Computed values

[mTASK] Bi2SbS2 (space group C2/m), in the unit cell of Bi2AsS2: calculated electronic band gap = 0.50 eV
[r2SCAN meta-GGA] C3H9Br2IS (space group C2/c), at p = 2 GPa: min. optical phonon freq. at Γ (imag. as negative) = 20.76 cm-1
[SOGGA] RuNiPtGa (space group F-43m): average volume per atom = 13.3 Å³/atom
[MACE-MPA-0 (machine-learned potential)] PtZn7Cd (space group Fmm2): min. optical phonon freq. at Γ (imag. as negative) = 57.44 cm-1